AgCdI3 (C2/m)
functional: PBEsol+D3(BJ)
calculated electronic band gap: 1.7 eV

BiSbOS2 (No. 129), +3% biaxial strain in the (001) plane, other dimensions held
functional: rVV10
calculated electronic band gap: 0.4 eV